Calculated properties

ordered Ge0.75Si0.25O2 (space group R-3, #148), +1.2% biaxial strain in the (0001) plane by GLLB-SC -> calculated energy gap 3.3 eV
Ti2BaSb2S (space group P4/mmm, #123), +1.6% uniaxial strain along [001], other dimensions held by GGA-PBEsol -> magnetic moment per atom 0.3 μB/atom